Computed values

HgAl2S4 (No. 227), face: (1 1 1) by r2SCAN => (111) surface energy (lowest-energy termination) 0.58 J/m²